Calculated properties

Crystal	Space group	Theory	Result
orthorhombic K5LaO4 (potassium lanthanum oxide)	Immm, #71	r²SCAN + SOC	spin splitting ΔE_VB 0.00 meV; valence-band spin-splitting strength α_v 0.00 eV Å; conduction band spin-splitting energy 0.00 meV; SOC-induced spin-splitting parameter α (conduction band) 0.00 eV Å
MgGa2O4	Cm	r²SCAN + SOC	spin splitting ΔE_VB 2 meV; conduction band spin-splitting energy 0.00 meV
tetragonal Fr2PBr5	I4mm, #107	r²SCAN + SOC	spin splitting ΔE_VB 0.00 meV; conduction band spin-splitting energy 0.00 meV
tetragonal ordered Fr2Te0.5Se0.5	P4/mmm, #123	r²SCAN + SOC	spin splitting ΔE_VB 0.00 meV; valence-band spin-splitting strength α_v 0.00 eV Å; conduction band spin-splitting energy 0.00 meV; SOC-induced spin-splitting parameter α (conduction band) 0.00 eV Å